Calculated properties

We ran HSE06 on a neutral silicon vacancy defect (Vac_Si) (site 3 of 3) in Si3CGe2 (space group No. 8) (supercell of 36 atoms) and found that its density of states N(E) averaged over approximately EF ± 0.4 eV is 0.133 states/eV per atom. We ran PBEsol+SOC on cobalt-site ruthenium (Ru_Co) (site 4 of 7) in IrRh6Co7 (space group No. 156) (14.3% Ru doping) and found that its density of states N(E) averaged over approximately EF ± 0.4 eV is 1.302 states/eV per atom, its net spin magnetic moment per cell is 11.35 μB, its maximum local spin moment is 1.826 μB and its largest orbital moment magnitude on any atom is 0.092 μB. When Hf6CO2 (space group P-31m) is calculated with vdW-DF2, the density of states N(E) averaged over approximately EF ± 0.4 eV is 0.742 states/eV per atom. When neutral interstitial zinc (Zn_i) in Ba3Mg2Zn (space group No. 123) (supercell of 24 atoms) is calculated with mBEEF, the density of states N(E) averaged over approximately EF ± 0.4 eV is 0.853 states/eV per atom. We ran PBEsol on Ru10SiGe (space group No. 12) and found that its density of states N(E) averaged over approximately EF ± 0.4 eV is 1.045 states/eV per atom and its E_mix (ref. Ru5Ge and Ru5Si, both Cmmm) is 1.559 meV atom⁻¹. When neutral magnesium on the gallium site (Mg_Ga) in MgZrGa2 (space group No. 123) (supercell of 32 atoms) is calculated with MGGAC, the density of states N(E) averaged over approximately EF ± 0.4 eV is 0.279 states/eV per atom. When Ni11SbGe4S16 (space group I-4m2) is calculated with OFR2, the density of states N(E) averaged over approximately EF ± 0.4 eV is 0.752 states/eV per atom. When Sr2RhAuN (space group No. 123) is calculated with LDA, the density of states N(E) averaged over approximately EF ± 0.4 eV is 0.388 states/eV per atom. We ran N12 on a neutral Zr vacancy in Zr2Cr3Si (space group P63/mmc) (36-atom cell) and found that its density of states N(E) averaged over approximately EF ± 0.4 eV is 0.957 states/eV per atom. We ran HSE06 on InAl2NAs2 (space group No. 1) and found that its density of states N(E) averaged over approximately EF ± 0.4 eV is 0.038 states/eV per atom. We ran HSE06 on neutral oxygen at an interstitial site (O_i) in Pt5In2 (space group No. 66) (supercell of 28 atoms) and found that its density of states N(E) averaged over approximately EF ± 0.4 eV is 0.369 states/eV per atom. We ran r2SCAN+SOC on a neutral Zn vacancy in La3ZnO (space group Imma) (30-atom cell) and found that its density of states N(E) averaged over approximately EF ± 0.4 eV is 0.750 states/eV per atom. When a neutral zirconium vacancy defect (Vac_Zr) in CrTi2ZrN4 (space group No. 123) (supercell of 32 atoms) is calculated with r2SCAN, the density of states N(E) averaged over approximately EF ± 0.4 eV is 0.377 states/eV per atom, the degree of spin polarisation around EF is 10.05 % and the maximum local spin moment is 2.604 μB. When BaGaSnSb3 (space group No. 11) is calculated with r2SCAN+SOC, the density of states N(E) averaged over approximately EF ± 0.4 eV is 0.188 states/eV per atom. When Mg substituting for Al in MnAl (space group Pm-3m) (1 in 16) is calculated with PBEsol, the density of states N(E) averaged over approximately EF ± 0.4 eV is 0.963 states/eV per atom, the degree of spin polarisation around EF is -73.67 %, the net spin magnetic moment per cell is 30.79 μB and the maximum local spin moment is 1.997 μB. When CaLa4Ag5 (space group No. 123) is calculated with HSE06, the density of states N(E) averaged over approximately EF ± 0.4 eV is 0.690 states/eV per atom. We ran r2SCAN on a neutral molybdenum vacancy defect (Vac_Mo) in Ta3W4Mo (space group No. 146) (supercell of 32 atoms) and found that its density of states N(E) averaged over approximately EF ± 0.4 eV is 0.718 states/eV per atom. We ran PBEsol on a neutral lanthanum vacancy defect (Vac_La) (3-fold site) in La8Ge5Sn (space group No. 82) (supercell of 28 atoms) and found that its density of states N(E) averaged over approximately EF ± 0.4 eV is 0.732 states/eV per atom. When Sn3GeC4 (space group Cm) is calculated with PBEsol (remark: doubtful: it relaxed to a cell whose proportions differ from the given one's by over 8%), the density of states N(E) averaged over approximately EF ± 0.4 eV is 0.053 states/eV per atom and the E_mix (ref. GeC and SnC, both Cmmm) is 20.88 meV atom⁻¹. When Zn substituting for V in A15 V3Pd (space group Pm-3n) (16.7% Zn) is calculated with rev-vdW-DF2, the density of states N(E) averaged over approximately EF ± 0.4 eV is 1.101 states/eV per atom. We ran HSE06 on Zr substituting for Ba in cubic BaFeO3 (space group Pm-3m) (1 in 8) and found that its density of states N(E) averaged over approximately EF ± 0.4 eV is 0.090 states/eV per atom, its net spin magnetic moment per cell is 34 μB and its maximum local spin moment is 3.754 μB. When silicon-site phosphorus (P_Si) (site 5 of 5) in Sn5Ge2Si5 (space group No. 156) (site fraction 1/15) is calculated with LDA, the density of states N(E) averaged over approximately EF ± 0.4 eV is 0.131 states/eV per atom. When copper-site manganese (Mn_Cu) in Ca2YCu2 (space group No. 127) (site fraction 1/12) is calculated with PBEsol, the density of states N(E) averaged over approximately EF ± 0.4 eV is 0.828 states/eV per atom, the degree of spin polarisation around EF is -8.76 % and the maximum local spin moment is 3.383 μB. We ran r2SCAN on a neutral platinum vacancy defect (Vac_Pt) in Pt2CuGa3 (space group No. 167) (supercell of 24 atoms) and found that its density of states N(E) averaged over approximately EF ± 0.4 eV is 0.353 states/eV per atom.